Simulation summary

Crystal & Symmetry & System & Theory & Result \\
\hline
CCl$_{4}$ & I$\bar{4}$2m, #121 & - & TASK & calculated E$_{gap}$ 5.48 eV \\
CoMn$_{2}$Si$_{3}$ & Cmmm, #65 & +4.5% axial strain along [100] at fixed cross-section & DFT (r2SCAN) & net magnetic moment μ 0.00 μB/atom \\